Crystal & Symmetry & Method & G-modulus [GPa] & E [GPa] \\
\hline
Zr$_{5}$MnSb$_{2}$ & #140 & r²SCAN & 60 & 153 \\